compound & symmetry & case & method & remark & result \\
\hline
Cd3Zn2S3Se2 & Cm & +2.25% shear strain between [001] and [010] & DFT (PBEsol) & - & mean distance to the nearest neighbour 2.407 Å; shortest distance from Se to its first shell of neighbours 2.434 Å; longest distance from Se to its first shell of neighbours 2.627 Å \\
Na2AuAgZn2 & P-6m2 & - & SevenNet-l3i5 (machine-learned potential) & doubtful: it relaxed to a cell whose proportions differ from the given one's by over 8% & shear modulus (Hill average) 10.50 GPa; Young's modulus (Hill average) 28.66 GPa; elastic constant C11 79.43 GPa; elastic constant C12 45.28 GPa; elastic constant C13 34.95 GPa; elastic constant C33 27.23 GPa \\
K2TiF6 & P-3m1 & +4.5% shear strain between [11-20] and [1-100] & DFT (PBEsol) & doubtful & hole mass (harmonic mean over directions) 5.672 m_e \\
ZnGeCl6 & - & atomically thin sheet, on the lattice of ZnGeBr6 & GLLB-SC & - & theoretical band gap 4.22 eV \\
CuPt-ordered GaAs0.5Sb0.5 & - & - & PBE+D3(BJ) & doubtful & density of states within about 0.2 eV of the Fermi level 0.026 states/eV per atom \\
In5AgTe3 & No. 189 & on the lattice of Na5AgTe3 & DFT (PBEsol) & - & theoretical band gap 0.00 eV \\
AgGaO2 & No. 156 & - & DFT-LDA & doubtful & density of states within about 0.2 eV of the Fermi level 0.211 states/eV per atom \\
ordered W0.5Mo0.5O3 & No. 35 & +1% uniaxial strain along [100] & vdW-DF-C09 & - & theoretical smallest direct gap 1.132 eV \\